First-principles data

## nitrogen substituting for oxygen in amorphous indium zinc oxide with In:Zn = 2:1, O site originally coordinated by three In atoms at 2.09, 2.09 and 2.12 Å
r²SCAN results
remark: a learned potential made the glass; not checked against measurements, and a related check on crystals missed; a single hole may be bound too weakly; one site in one model
transition level below conduction band (+1/0): -0.07 eV
transition level above valence band (+1/0): 0.85 eV

## indium arsenide InAs (P63mc), Holt-type inversion domain boundary on (10-10), rigidly shifted along the boundary plane from the ideal structure, periodicity 30 Å
HSE06 on r2SCAN geometries results
remark: not checked against measurements; the cell has little or no gap
theoretical band gap narrowing: 0.227 eV
valence band edge relative to the perfect crystal's: 0.192 eV
conduction band edge relative to the perfect crystal's: -0.035 eV
theoretical band gap without the fault: 0.387 eV

## HfO2(-111) (monoclinic, hydroxylated, 2.3 terminal OH nm⁻² + 2.3 bridging OH nm⁻²), surface Hf atom (bonded to 6 O, and to Cl of the adsorbate; 1.6 Å below the adsorbate-free surface's top heavy atom) beside intact adsorbed SiMe3Cl, adsorption density 0.76 nm⁻²
HSE06 ΔSCF on r2SCAN+rVV10 geometries results
remark: its lab check passed, but had no case like this; at best metastable, as a reacted form is lower; less sure for a transition metal in a compound
core-level Hf 4f7/2 binding-energy shift (relative to the substrate's own line): 0.32 eV

## AlN in the NaCl (B1) structure containing 25% gadolinium on the metal sites, zero pressure, one Al36Gd12N48 SQS
r2SCAN+rVV10 results
remark: not checked against measurements
lattice constant a: 4.380 Å

## [1-10] Σ3 asymmetric tilt GB of face-centered cubic Al, boundary plane (55-7)/(-1-13)
LAK + Landauer transport results
remark: the same calculation in r2SCAN missed its lab check; a lower structure may exist
specific resistance: 0.274 fΩ m²
mean electron reflection probability (incident from the (55-7) grain): 26.7 %
mean electron reflection probability (incident from the (-1-13) grain): 28.6 %
Landauer conductance per area: 1.009 ×10¹⁵ S/m²

## TaI4 adsorbed on Al-terminated Al3Ta(110)
optB88-vdW//rev-vdW-DF2 results
remark: the same calculation in rev-vdW-DF2 missed its lab check on binding energies
harmonic free energy of adsorption at 10 Pa (200 °C): -2.05 eV
harmonic free energy of adsorption at 10 Pa (300 °C): -1.77 eV
harmonic free energy of adsorption at 10 Pa (400 °C): -1.48 eV

## the gas-phase dissociation Al(NEtMe2) → Al + NEtMe2
ωB97M-V//ωB97X-D3(BJ) results
remark: not checked against measurements
bond dissociation energy at 0 K: 0.59 eV

## amorphous InGaZnO_x (In/Ga/Zn molar ratio 3/1/2), O atom (bonded to 2 In, 1 Ga and 1 Zn; 3.18 Å from the defect) at an O vacancy holding one H (charge -1; as H on metal; the missing O was bonded to 4 In; nearest metals In at 1.9 Å, In at 2.0 Å, In at 2.3 Å, In at 2.3 Å and Ga at 3.5 Å)
r²SCAN results
remark: not checked against measurements; a learned potential made the glass; metals trap two of the electrons, and in HSE06 such forms are almost never as stable as charge +1; without the cell's charged background, about 0.2 eV higher per unit of positive charge; with the core hole its sign may differ
initial-state O 1s binding-energy shift (relative to its element's mean in the defect-free film): 0.23 eV
initial-state O 1s binding-energy shift (relative to the same atom without the defect): 0.16 eV

## gallium nitride GaN, Au_Ga, total spin moment of 3 μB in the +1 charge state and 2 μB in the 0 charge state
HISS results
remark: such values missed their lab check
relaxation energy (charge +1, from the geometry of charge 0): 0.49 eV
Huang Rhys factor (charge +1, from the geometry of charge 0): 19
effective phonon energy (charge +1, along the +1/0 configuration coordinate): 20 meV
relaxation energy (charge 0, from the geometry of charge +1): 0.45 eV
Huang Rhys factor (charge 0, from the geometry of charge +1): 17
effective phonon energy (charge 0, along the +1/0 configuration coordinate): 19 meV

## bare W(110) surface, reaction Ru(tmm)(CO)3 → Ru(tmm)(CO)2* + CO* (Ru(tmm)(CO)3 = tricarbonyl(trimethylenemethane)ruthenium) at a full inhibitor layer of (dimethylamino)trimethylsilane (bound by SiMe3(NMe2) → SiC5H14N* + ½ H2; 2.0 per nm²), supercell area 1.48 nm², p_gas = 10 Pa
transition-state theory on optB88-vdW//r2SCAN+rVV10 results
remark: not checked against measurements; from a constrained structure, not a true saddle; the inhibitors move aside, over an unknown barrier; the rate leaves out the wait in a deeper state, so may be far too fast; the top may be a constrained point on the way into the layer; with estimated vibrations
log10 of the net rate per site in s⁻¹, ignoring competing reactions (150 °C): -17.4
log10 of the net rate per site in s⁻¹, ignoring competing reactions (250 °C): -14.4
log10 of the net rate per site in s⁻¹, ignoring competing reactions (350 °C): -12.3

## gaseous WO2Cl2, partial pressure 10 Pa in 100 Pa of N2
r2SCAN-D4//PBE0-D3(BJ) results
remark: not checked against measurements
log10 of the equilibrium fraction of formula units that are monomers (100 °C): 0.0
log10 of the equilibrium fraction of formula units that are monomers (200 °C): 0.0
log10 of the equilibrium fraction of formula units that are monomers (300 °C): 0.0
log10 of the equilibrium fraction of formula units that are monomers (400 °C): 0.0

## elementary step CH3NCH* + * → CH2NCH* + H* on TaSi2(10-12) with Si termination
harmonic transition-state theory on optB88-vdW//rev-vdW-DF2 results
remark: the same calculation in rev-vdW-DF2 missed its lab check on barriers
log10 of the forward rate constant in s⁻¹ (200 °C): 0.5
log10 of the forward rate constant in s⁻¹ (300 °C): 2.7
log10 of the forward rate constant in s⁻¹ (400 °C): 4.2

## cubic diamond (C), Rh_C, most favourable atomic arrangement for each defect charge
HSE06 results
remark: the spin is unsure
lowest principal value of the elastic dipole (positive if it expands the crystal) (charge -1, Fermi level at the valence band top): 25.4 eV
middle principal value of the elastic dipole (positive if it expands the crystal) (charge -1, Fermi level at the valence band top): 26.1 eV
highest principal value of the elastic dipole (positive if it expands the crystal) (charge -1, Fermi level at the valence band top): 59.7 eV

## gaseous AsFCl2, name: dichlorofluoroarsine
r2SCAN-D4//ωB97X-D3(BJ) results
remark: not checked against measurements
adiabatic ionization energy: 10.67 eV
adiabatic electron affinity: 1.70 eV
anion vertical detachment energy: 3.58 eV

## reaction cyclo[C(CH2CH3)CH2CH2CHCH]* → EtCpH* + H* on Ir(211), EtCpH: 1-ethylcyclopentadiene
harmonic transition-state theory on rev-vdW-DF2 results
remark: this method missed its lab check on barriers
log10 of the forward rate constant in s⁻¹ (200 °C): 11.9
log10 of the forward rate constant in s⁻¹ (300 °C): 12.0
log10 of the forward rate constant in s⁻¹ (400 °C): 12.2
log10 of the backward rate constant in s⁻¹ (300 °C, per site at unit coverages): 4.6

## amorphous indium-zinc oxide (1:5 In:Zn), O atom (bonded to 3 Zn; to 4 Zn without the defect; 2.60 Å from the defect) at interstitial H (charge +1; as a hydroxyl; nearest metals Zn at 2.3 Å, Zn at 2.4 Å, Zn at 2.4 Å, Zn at 2.5 Å and Zn at 2.9 Å)
LAK on r2SCAN geometries results
remark: such values missed their lab check; a learned potential made the glass; includes a lasting rearrangement of the glass
quadrupole coupling C_Q of ¹⁷O: -2.43 MHz